Simulation summary

amorphous HfO2 with 6.7 OH per nm², carrying the product of O-H* + Ru(EtCp)(dmpd) → O-Ru(EtCp)* + Hdmpd, H2 adsorbed, 1.19 nm² cell, gas at 10 Pa
functional: transition-state theory on ωB97M-V//r2SCAN+rVV10
remark: not checked against measurements; one patch of a glass that a learned potential made; the reference surface relaxed to a lower form
log10 of the equilibrium fractional coverage of the molecular (non-dissociated) precursor state at 250 °C, ignoring its reactions: -8.9

bare Cu(111), tricarbonyl(1,3-cyclohexadiene)ruthenium adsorbed on a full inhibitor layer of acetylacetone (enol) (bound by Hacac → C5H7O2* + ½ H2; 2.7 per nm²), less one molecule per cell,, 1.48 nm² cell, gas at 10 Pa
functional: transition-state theory on r2SCAN+rVV10
remark: not checked against measurements; the inhibitors move aside, over an unknown barrier; with estimated vibrations
log10 of the equilibrium fractional coverage of the molecular (non-dissociated) precursor state at 250 °C, ignoring its reactions: -0.5

(0001)-oriented Ru with a (2×2) superstructure of hcp-bound O (one O per four surface Ru atoms), tricarbonyl(trimethylenemethane)ruthenium adsorbed on a full inhibitor layer of aniline (bound by aniline → C6H6N* + ½ H2; 4.0 per nm²), less one molecule per cell,, supercell area 1.76 nm², p_gas = 10 Pa
functional: transition-state theory on rev-vdW-DF2//r2SCAN+rVV10
remark: not checked against measurements; with estimated vibrations
log10 of the equilibrium fractional coverage of the molecular (non-dissociated) precursor state at 250 °C, ignoring its reactions: -6.5

amorphous Al2O3 with 7.2 OH per nm², MoCl5 adsorbed on a full inhibitor layer of benzoic acid (bound by PhCOOH + OH* → C7H5O2* + H2O; 4.5 per nm²), less one molecule per cell,, 1.11 nm² cell, gas at 10 Pa
functional: transition-state theory on rev-vdW-DF2//r2SCAN+rVV10
remark: not checked against measurements; one patch of a glass that a learned potential made; the slab has a lower form; with estimated vibrations
log10 of the equilibrium fractional coverage of the molecular (non-dissociated) precursor state at 400 °C, ignoring its reactions: -8.3

(101) surface of α-cristobalite SiO2 with an areal chlorine density of 4.9 nm⁻², bis(cyclopentadienyl)ruthenium adsorbed, supercell area 1.63 nm², p_gas = 10 Pa
functional: transition-state theory on optB88-vdW//r2SCAN+rVV10
remark: not checked against measurements
log10 of the equilibrium fractional coverage of the molecular (non-dissociated) precursor state at 250 °C, ignoring its reactions: -7.2

W(110) with a (2×1) array of threefold-coordinated O adatoms at a coverage of 0.5 ML, bis(ethylcyclopentadienyl)ruthenium adsorbed on a full inhibitor layer of (dimethylamino)trimethylsilane (bound by SiMe3(NMe2) → SiC3H9* + C2H6N*; 1.2 per nm²), supercell area 1.70 nm², p_gas = 10 Pa
functional: transition-state theory on r2SCAN+rVV10
remark: not checked against measurements; with estimated vibrations
log10 of the equilibrium fractional coverage of the molecular (non-dissociated) precursor state at 250 °C, ignoring its reactions: -4.7

Co (0001), bare, tetrakis(ethylmethylamido)hafnium adsorbed, supercell area 1.47 nm², p_gas = 10 Pa
functional: transition-state theory on r2SCAN+rVV10
log10 of the equilibrium fractional coverage of the molecular (non-dissociated) precursor state at 250 °C, ignoring its reactions: 0.0

clean (100) surface of TiN, tricarbonyl(trimethylenemethane)ruthenium adsorbed on a full inhibitor layer of diethyl disulfide (bound by Et2S2 → 2 C2H5S*; 2.8 per nm²), less one molecule per cell,, supercell area 1.78 nm², p_gas = 10 Pa
functional: transition-state theory on optB88-vdW//r2SCAN+rVV10
remark: not checked against measurements; with estimated vibrations
log10 of the equilibrium fractional coverage of the molecular (non-dissociated) precursor state at 250 °C, ignoring its reactions: -4.8

Cu2O(100) with 5.6 bridging OH per nm² (a model of copper's native oxide), carrying the product of O-H* + Ru(EtCp)(NC4H4) → O-Ru(EtCp)* + pyrrole, H2 adsorbed, supercell area 1.43 nm², p_gas = 10 Pa
functional: transition-state theory on optB88-vdW//r2SCAN+rVV10
remark: not checked against measurements; the precursor's own reaction is doubtful
log10 of the equilibrium fractional coverage of the molecular (non-dissociated) precursor state at 250 °C, ignoring its reactions: -7.6

Si(100)-(2×1), with one NH2 and one H on each dimer, and every NH2 on the same side of the row, MoO2Cl2 adsorbed on a full inhibitor layer of butanethiol (bound by BuSH + NH2* → C4H9S* + NH3; 3.4 per nm²), 1.18 nm² cell, gas at 10 Pa
functional: transition-state theory on r2SCAN+rVV10
remark: not checked against measurements; with estimated vibrations
log10 of the equilibrium fractional coverage of the molecular (non-dissociated) precursor state at 400 °C, ignoring its reactions: -10.3

dimerized (100) face of Si0.5Ge0.5 (2×1 reconstruction, every dimer atom singly H-terminated), tetrakis(ethylmethylamido)hafnium adsorbed, supercell area 1.22 nm², p_gas = 10 Pa
functional: transition-state theory on rev-vdW-DF2//r2SCAN+rVV10
remark: not checked against measurements; crowded by its periodic images; one random arrangement of the alloy
log10 of the equilibrium fractional coverage of the molecular (non-dissociated) precursor state at 250 °C, ignoring its reactions: -8.7

native oxide of Co metal (wurtzite CoO(0001) model, 5.7 bridging OH groups per nm²), MoO2Cl2 adsorbed on a full inhibitor layer of aniline (bound by aniline + OH* → C6H6N* + H2O; 3.6 per nm²), less one molecule per cell,, supercell area 1.40 nm², p_gas = 10 Pa
functional: transition-state theory on r2SCAN+rVV10
remark: not checked against measurements; with estimated vibrations
log10 of the equilibrium fractional coverage of the molecular (non-dissociated) precursor state at 400 °C, ignoring its reactions: 0.0

bare Si-Co-Si-terminated CoSi2(111) surface, HfCl4 adsorbed on a full inhibitor layer of aniline (bound by aniline → C6H6N* + H*; 3.6 per nm²), less one molecule per cell,, supercell area 1.10 nm², p_gas = 10 Pa
functional: transition-state theory on rev-vdW-DF2//r2SCAN+rVV10
remark: not checked against measurements; with estimated vibrations
log10 of the equilibrium fractional coverage of the molecular (non-dissociated) precursor state at 250 °C, ignoring its reactions: -4.0

a-Si3N4 surface bearing 4.3 NH2 groups and 4.3 NH groups per nm², bis(cyclopentadienyl)dihydridomolybdenum adsorbed on a full inhibitor layer of acetic acid (bound by AcOH + NH2* → C2H3O2* + NH3; 4.3 per nm²), less one molecule per cell,, supercell area 1.16 nm², p_gas = 10 Pa
functional: transition-state theory on HSE06-D3(BJ)//r2SCAN+rVV10
remark: not checked against measurements; one patch of a glass that a learned potential made; the slab has a lower form; with estimated vibrations
log10 of the equilibrium fractional coverage of the molecular (non-dissociated) precursor state at 250 °C, ignoring its reactions: -5.1

amorphous WO3 slab with a surface OH density of 4.1 per nm², modeling the native oxide on tungsten, MoO2Cl2 adsorbed on a full inhibitor layer of trimethoxy(propyl)silane (bound by Si(nPr)(OMe)3 + H* → SiC5H13O2* + CH4O; 2.0 per nm²), supercell area 1.46 nm², p_gas = 10 Pa
functional: transition-state theory on rev-vdW-DF2//r2SCAN+rVV10
remark: not checked against measurements; one patch of a glass that a learned potential made; with estimated vibrations
log10 of the equilibrium fractional coverage of the molecular (non-dissociated) precursor state at 400 °C, ignoring its reactions: -10.0

wurtzite-phase ZnO(0001) hydroxylated to a coverage of 5.6 bridge-bonded OH per nm², tetrakis(dimethylamido)hafnium adsorbed on a full inhibitor layer of butanethiol (bound by BuSH + OH* → C4H9S* + H2O; 5.5 per nm²), supercell area 1.44 nm², p_gas = 10 Pa
functional: transition-state theory on r2SCAN+rVV10
remark: not checked against measurements; the polar slab has an unscreened field; with estimated vibrations
log10 of the equilibrium fractional coverage of the molecular (non-dissociated) precursor state at 250 °C, ignoring its reactions: -10.7

amorphous MoO3 with an OH density of 4.1 nm⁻², as a model of native Mo oxide, bis(ethylbenzene)molybdenum adsorbed, supercell area 1.46 nm², p_gas = 10 Pa
functional: transition-state theory on optB88-vdW//r2SCAN+rVV10
remark: not checked against measurements; one patch of a glass that a learned potential made
log10 of the equilibrium fractional coverage of the molecular (non-dissociated) precursor state at 250 °C, ignoring its reactions: 0.0

bare C54-TiSi2(001), MoO2Cl2 adsorbed on a full inhibitor layer of aniline (bound by aniline → C6H6N* + H*; 4.5 per nm²), less one molecule per cell,, 1.57 nm² cell, gas at 10 Pa
functional: transition-state theory on optB88-vdW//r2SCAN+rVV10
remark: not checked against measurements; a ligand has nearly transferred in the adsorbed state; the slab has a lower form; with estimated vibrations
log10 of the equilibrium fractional coverage of the molecular (non-dissociated) precursor state at 400 °C, ignoring its reactions: 0.0